With DFT-r2SCAN, we obtain for Al1 Ga1 Mg1 S1 Se2 Te1 [P1] (ordered P1 structure with 67% unlike-atom pairs) a total energy minus that of the P1 configuration in which 100% of pairs are unlike of 1.567 meV atom⁻¹.